{"formula": "MnRhZn", "sg": "Cm", "xc": "r2SCAN meta-GGA", "shortest Mn–Rh bond length [angstrom]": 2.60, "shortest Mn–Zn bond length [angstrom]": 2.63}